* anosovite-type Ta$_{3}$N$_{5}$, Ti-on-Ta substitution, substitutional on Wyckoff letter c (multiplicity 4), nitrogen coordination number 6, mean neighbour distance 2.08 Å: r2SCAN meta-GGA minimum Ti–N interatomic distance in charge state +3 2.00 Å, magnitude of the Ti displacement from its lattice site for defect charge +3 0.19 Å